Crystal; Space group; Case; Functional; Remark; Result
cubic RbVBr6; F-43m; -; HSEsol; -; "energy at which optical absorption first reaches 10 per micrometre 1.732 eV; optical reflectivity at a wavelength of 589 nm 45.52 %; index of refraction at 589 nm 2.314; k (589 nm) 2.451; index of refraction at 193 nm 0.911; k (193 nm) 0.851"
cubic NaBaHgBi; F-43m; biaxially strained by +1% in the (111) plane; PET-OMAD-S (machine-learned potential); -; volume per atom 33 Å³/atom
monoclinic C7H6N2; P21; pressurized to 0.5 GPa; DFT (r2SCAN); doubtful; conduction-band effective mass 2.94 m0
trigonal Pd3TeSSe4; P3m1; -; r²SCAN+rVV10; -; electronic DOS in a window of about ±0.2 eV centered on the Fermi energy 0.415 states/eV per atom